r²SCAN predicts that a (211)-oriented surface of pyrochlore Gd2Mn2O7 has an E_surf of 1.78 J/m2.

r2SCAN+rVV10 gives a (101)-oriented surface of Cs2STe2 in Pnma, no. 62 an E_surf of 0.26 J/m2.

r2SCAN+U gives a (211)-oriented surface of Mn3O8Ta2 in I4_1/a, no. 88 (remark: perhaps lowered by a distortion) an E_surf of 0.96 J/m2.

r²SCAN predicts that a (110)-oriented surface of AgAuI4Zn in I-4, no. 82 has an E_surf of 0.05 J/m2.

r²SCAN predicts that a (101)-oriented surface of Al4Sb2SeSn in I-42m, no. 121 has an E_surf of 0.65 J/m2.

r2SCAN+rVV10 gives a (010)-oriented surface of tetragonal O3SrTi in I4/mcm, no. 140 an E_surf of 1.40 J/m2.

r²SCAN gives a (10-11)-oriented surface of B8 BaO (remark: perhaps lowered by a distortion) an E_surf of 0.55 J/m2.

r2SCAN+rVV10 gives a (021)-oriented surface of CaS4Sn2 in Cmmm, no. 65 (remark: perhaps lowered by a distortion) an E_surf of 0.37 J/m2.

r²SCAN predicts that the (106) surface of TiTa5W5B2 in Amm2 has an E_surf of 3.60 J/m2.

r²SCAN predicts that a (100)-oriented surface of O8SnTi3 in C2/m, no. 12 has an E_surf of 0.54 J/m2.

r²SCAN gives a (01-18)-oriented surface of InRu5Sc4 in R-3m, no. 166 an E_surf of 1.85 J/m2.

r²SCAN predicts that a (001)-oriented surface of CuMgSb in I-4c2, no. 120 has an E_surf of 0.57 J/m2.